Calculated properties

* a bilayer of PtSSe (Se-Pt-S from the bottom) on ZrS2 sliding from AbC AcB to AbC BaC stacking, sites lettered from the bottom, anions in capitals, strained to a common lattice: r2SCAN+rVV10 (remark: not checked against measurements) interlayer binding energy (in AbC AcB stacking) 18.08 meV/Å², sliding barrier (out of AbC AcB stacking) 23.24 meV per unit cell, sliding barrier per area (out of AbC AcB stacking) 2.026 meV/Å², sliding barrier (out of AbC BaC stacking) 5.91 meV per unit cell, peak interlayer shear stress (out of AbC AcB stacking) 403 MPa
* F on O's site in amorphous In-Ga-Zn oxide (In:Ga:Zn = 2:1:1), at an O site originally bonded to Ga at 1.79 Å, Zn at 1.93 Å, In at 2.08 Å: HSE06 (relaxed in HSE06) (remark: a learned potential made the glass; not checked against measurements; one site in one model) Fermi level, counted upwards from the conduction band minimum, at which the ion takes two electrons and parts into a neutral O vacancy and a distant ion (charge +1) 0.66 eV
* Al$_{2}$O$_{3}$-covered In$_{0.5}$Ga$_{0.5}$As(110), As atom (bonded to 1 Si at 2.34 Å, 1 Ga at 2.53 Å and 1 In at 2.72 Å; bonded to the added Si; 0.6 Å into the In0.5Ga0.5As from the interface) at a Ga dangling bond (backed by three As) with Si in place of the Ga (charge +2; 1.4 Å into the In0.5Ga0.5As from the interface) in a stack: HSE06 ΔSCF (remark: atoms' shifts narrowly missed their lab check; one small model of the interface; the alloy is an ordered stand-in) core-level As 3d binding-energy shift (relative to the same atom without the defect) 1.13 eV
* Pt interstitial in hydrogenated amorphous silicon nitride (a-SiN:H, 20 at.% H), +1 charge state, Fermi level at the middle of the gap, averaged over supercells using the most stable site in each: PBEsol on r2SCAN geometries (remark: not checked against measurements; the glass is a bond-switching model; the glass settled further in some cells; charge or spin leaves the guest in some cells) solution energy (against bulk Pt) 2.05 eV, solution energy (against a free Pt atom) -4.37 eV
* amorphous 1:1:2 indium-gallium-zinc oxide, O atom (neighbours Zn at 1.87 Å (which has 3 O), Zn at 2.06 Å (4 O), In at 2.23 Å (5 O), In at 2.30 Å (5 O); 3.11 Å from the defect) at an O vacancy (charge +2; the missing O was bonded to 2 In and 2 Zn; nearest metals Zn at 2.3 Å, In at 2.3 Å, In at 2.4 Å, Zn at 2.9 Å and Zn at 3.2 Å): r2SCAN with half a core hole (remark: such values missed their lab check; a learned potential made the glass; includes a lasting rearrangement of the glass) shift of the onset of the O K-edge absorption (relative to the same atom without the defect) 0.04 eV, shift of the centroid of the O K-edge absorption (relative to the same atom without the defect) -0.28 eV
* diamond cubic Si [Fd-3m], Se on Si's site next to interstitial F, net spin 0 μB at charge +1 and 1 μB at charge 0: HSE06 (remark: it has rearranged away from the named sites; depends on the cell's size; such barriers missed their lab check, and real ones can be far lower) Marcus capture barrier (electron capture at charge +1) 0.02 eV
* cubic PtAl$_{2}$ intermetallic [Fm-3m, #225], fluorite structure, [100] tension at a constant hydrostatic pressure of 8 GPa, other stress components relaxed, stress and strain relative to the hydrostatic state: r²SCAN true tensile stress (at 1% tensile strain) 1.04 GPa, true tensile stress (at 2.5% tensile strain) 2.46 GPa, true tensile stress (at 5% tensile strain) 4.66 GPa, true tensile stress (at 7.5% tensile strain) 6.69 GPa
* α-Al$_{2}$O$_{3}$, point defect Na$_{\mathrm{Al}}$, charge +1, spin 3/2, about C3 symmetry, nucleus: Al with 6 O at 1.81 to 2.03 Å, 1.88 Å from the atom with the most spin, mean of 3 alike: r2SCAN on HSE06 geometries (remark: the ground state is unsure; the isotropic part lacks core polarization) isotropic ²⁷Al hyperfine coupling a -7.54 MHz, axial ²⁷Al hyperfine coupling b (A∥ = a + 2b) 0.27 MHz
* c-BN, Ag diffusing interstitially, path: the lowest for long-range travel, charge 0: HSE06 (remark: not checked against measurements) lowest principal value of the saddle's elastic dipole less the ground state's orientation average (positive if it expands the crystal) -29.2 eV, middle principal value of the saddle's elastic dipole less the ground state's orientation average (positive if it expands the crystal) -2.1 eV, highest principal value of the saddle's elastic dipole less the ground state's orientation average (positive if it expands the crystal) 31.2 eV
* InGaZnO4 [P2/m], Al on Zn's site next to a vacancy of In, with its cations ordered, on the In site with 6 O neighbours at a mean 2.19 Å, net spin 1 μB at charge +1 and 2 μB at charge 0, in a metastable form at charge +1: DD-r2SCAN (remark: the same atoms are lower as another defect; may be a broken-symmetry spin state; one charge is never the lowest (negative U); the spin is unsure; such values missed their lab check) emission width at 0 K (electron capture at charge +1) 0.51 eV
* amorphous In-Zn oxide (In:Zn = 1:5), H atom (neighbours Zn at 1.69 Å (which has 3 O), Zn at 1.72 Å (3 O); nearest O at 2.87 and 2.95 Å) at an O vacancy holding one H (charge +1; as H on metal; the missing O was bonded to 1 In and 3 Zn; nearest metals Zn at 2.0 Å, Zn at 2.2 Å, In at 2.6 Å, Zn at 2.7 Å and Zn at 3.2 Å): r²SCAN (remark: such values missed their lab check, which had only other elements; a learned potential made the glass) quadrupole coupling C_Q of ²H 0.049 MHz, field-gradient asymmetry η 0.59
* m-ZrO$_{2}$, O$_{\mathrm{i}}$-Nb$_{\mathrm{Zr}}$ complex, q = -1: r²SCAN Bader charge of O (mean over 2 atoms 4.1 Å from the defect's centre) -1.35 e, Bader charge of O (one atom 4.9 Å from the defect's centre) -1.36 e, Bader charge of O (one atom 5.0 Å from the defect's centre) -1.36 e
* monoclinic HfO2 [P21/c], Ti on Hf's site next to interstitial O, charge +1, spin 1/2, about C1 symmetry, nucleus: Ti with 7 O at 1.88 to 2.28 Å, part of the defect, 2.96 Å from the atom with the most spin: r2SCAN on HSE06 geometries (remark: not checked against measurements) quadrupole coupling eQVzz/h of ⁴⁷Ti 10.7 MHz
* a-Al$_{2}$O$_{3}$-coated a-InGaZnO$_{4}$, O atom (bonded to 1 S at 1.61 Å and 2 Ga at 1.96 to 2.05 Å; bonded to the added S; 2.5 Å into the amorphous InGaZnO4 from the interface) at an O vacancy with added S (charge +6; 2.3 Å into the amorphous InGaZnO4 from the interface) in a stack: PBEsol ΔSCF on HSE06 geometries (remark: atoms' shifts narrowly missed their lab check; one small model of the interface; includes a wider rearrangement of the stack; an unsure alignment; atoms move off their sites; the passivant doesn't stay bonded at the defect) core-level O 1s binding-energy shift (relative to the mean line inside the amorphous InGaZnO4 without the defect) 3.22 eV, initial-state part of the O 1s shift (relative to the mean line inside the amorphous InGaZnO4 without the defect) 2.79 eV, final-state (screening) part of the O 1s shift (relative to the mean line inside the amorphous InGaZnO4 without the defect) 0.43 eV
* Mg-alloyed rock-salt SrO containing 2 Mg in place of Sr per 16 formula units, monoclinic Cm, one special quasirandom structure, stress-free, pseudocubic axes a ≤ b ≤ c: r2SCAN+rVV10 (remark: not checked against measurements) lattice constant a 5.040 Å, lattice constant b 5.080 Å, lattice constant c 5.080 Å, volume per formula unit 32.52 Å³, largest deviation of a cell angle from 90° 0.1 degrees
* β-Ga2O3 [C2/m], Al on Ga's site next to Sn on Ga's site, charge +1, on the Ga site with 6 O at 1.94 to 2.07 Å, atom: Al with 6 O at 1.86 to 2.05 Å, part of the defect: r²SCAN Bader charge of Al (ground state) 2.53 e
* 4H-SiC [P63mc], Al on Si's site next to interstitial O, 4H polytype, charge +1, Cs symmetry: HSE06 at r2SCAN's lattice bond length O-C (at the defect) 1.308 Å, bond length Al-O (at the defect) 1.936 Å
* amorphous In-Ga-Zn oxide (In:Ga:Zn = 3:2:1), In atom (bonded to 6 O; 2.65 Å from the defect) at an O vacancy (charge +2; the missing O was bonded to 1 In, 1 Ga and 2 Zn; nearest metals Ga at 2.3 Å, Zn at 2.3 Å, Zn at 2.5 Å, In at 2.6 Å and Zn at 3.1 Å): LAK on r2SCAN geometries (remark: such values missed their lab check, which had only other elements; a learned potential made the glass) quadrupole coupling C_Q of ¹¹⁵In -209 MHz
* amorphous In-Ga oxide (In:Ga = 2:1), O atom (bonded to 3 In and 1 Ga; 3.19 Å from the defect) at interstitial H (charge +1; as a hydroxyl; nearest metals In at 2.5 Å, In at 2.6 Å, In at 2.7 Å, In at 2.7 Å and Ga at 3.2 Å): HSE06 on r2SCAN geometries (remark: such values missed their lab check; a learned potential made the glass) quadrupole coupling C_Q of ¹⁷O 3.99 MHz
* a 5-atom Sn cluster on Pt(111), lowest flat-lying form: r2SCAN+rVV10 (remark: the program warned about an electronic state) shortest Sn-Sn distance within the cluster 3.32 Å, shortest distance to a surface Pt atom 2.58 Å, net Bader charge on the cluster 3.47 e, net Hirshfeld spin moment on the cluster 0.0 μB, adhesion energy against the free cluster frozen in this shape (positive if bound) 19.31 eV
* elementary step H$_{2}$* → 2 H* on the Si-terminated (112) surface of tetragonal WSi$_{2}$ bearing 9.6 preadsorbed N per nm², 1.24 nm² surface supercell: optB88-vdW//rev-vdW-DF2 (remark: the same calculation in rev-vdW-DF2 missed its lab check on clean surfaces' barriers; the layer has a lower arrangement that the search missed; the surface itself rearranges; counts from the reactant's rearranged layer; the top may be too high, as its layer is in a higher form than the reactant's; may include a further rebuilding of the surface) energy of the transition state relative to the gas-phase reactant 1.32 eV, energy of the transition state less that on the clean surface, both relative to the gas 0.68 eV
* amorphous 1:2:1 indium-gallium-zinc oxide, O atom (bonded to 1 In, 2 Ga and 1 Zn; 2.86 Å from the defect) at an O vacancy holding two H (charge 0; as two H on metals; the missing O was bonded to 1 In, 1 Ga and 1 Zn; nearest metals Zn at 1.8 Å, Ga at 2.1 Å, In at 2.6 Å, Ga at 3.1 Å and Ga at 3.2 Å): LAK on r2SCAN geometries (remark: such values missed their lab check; a learned potential made the glass) quadrupole coupling C_Q of ¹⁷O 2.52 MHz
* hydroxylated wurtzite ZnO(10-10), with 3.0 terminal OH, 3.0 bridging OH and 3.0 H2O per nm², etch step *Zn + *OH + HBr(g) → *Zn-Br + H2O(g) (HBr turning OH into H2O), 1.34 nm² cell: HSE06-D3(BJ)//r2SCAN+rVV10 calculated gap of the thin slab with its surface states (before the step) 3.11 eV, highest occupied level of the slab (before the step, relative to vacuum) -6.80 eV, lowest unoccupied level of the slab (before the step, relative to vacuum) -3.69 eV, calculated gap of the thin slab with its surface states (after the step, with any gaseous product gone) 3.11 eV, highest occupied level of the slab (after the step, with any gaseous product gone, relative to vacuum) -7.16 eV, lowest unoccupied level of the slab (after the step, with any gaseous product gone, relative to vacuum) -4.05 eV
* bixbyite In2O3 [Ia-3], Al on In's site next to Mg on In's site, charge 0, spin 1/2, on the In site with 6 O at a mean 2.18 Å and the In site with 6 O at a mean 2.19 Å, about C1 symmetry, nucleus: In with 6 O at 2.13 to 2.35 Å, 2.35 Å from the atom with the most spin: r2SCAN on HSE06 geometries (remark: a lower, rearranged state exists) quadrupole coupling eQVzz/h of ¹¹⁵In 178 MHz, net spin on the atom (in its Voronoi cell) -0.005 electrons